DFT results

K2NaCrF6 in Fm-3m, (110) surface, 11.7 Å film by LDA -> net spin moment 0.30 μ_B/atom